First-principles data

SevenNet-0 (machine-learned potential) run on TlCuO (thallium copper oxide) (space group Cmcm, #63) (remark: doubtful: it relaxed to a cell whose proportions differ from the given one's by over 8%) finished: volume = 19.8 Å³/atom